Simulation summary

a-SiO2 terminated by OH at an areal density of 4.1 nm⁻², band of the bend of OH bonded to Si (mixed with the Si-O stretch of OH bonded to Si; motion of the slab's own bonds; one mode per cell) at the reacting site after the step O-H* + SiH2I2 → O-SiH2I* + HI, 1.5 nm² cell | rev-vdW-DF2 (remark: such values missed their lab check in r2SCAN+rVV10; one small patch, and a learned potential made the glass; the product may have lower forms) | harmonic normal-mode frequency: 940 cm-1
HfSiO4 (space group I41/amd), Si_Hf-Si_Hf complex, charge +2, C1 symmetry, local vibrational mode: the 2nd highest of 4 found about its light atoms, in a phonon gap | HSE06 at r2SCAN's lattice (remark: its lab check passed, but had no case like this; further local modes may be missing) | mode frequency (harmonic): 755 cm-1
AlN(10-10), with one NH2 on each top Al and one H on each top N, band of the antisymmetric N-H stretch of weakly hydrogen-bonded NH2 bonded to Al (2 modes per cell) at the reacting site before the step N-H* + N-Hf(NH2)3* → (N)2Hf(NH2)2* + NH3 (earlier: HfCl4 binds at N-H and loses Cl as HCl, then NH3 replaces the grafted group's Cl with NH2, releasing HCl (three times)), 0.9 nm² cell | r2SCAN+rVV10 | intensity-weighted mean harmonic frequency: 3566 cm-1 | harmonic frequency of the deuterated isotopologue (D replacing H): 2622 cm-1
ZrHfO4 (space group Pc), Ti_Hf-H_i complex, polar orthorhombic phase, Hf and Zr in alternate (001) planes, charge -3, C1 symmetry, local vibrational mode: the 2nd highest of 3 | RPBE at r2SCAN's lattice | mode frequency (harmonic): 1349 cm-1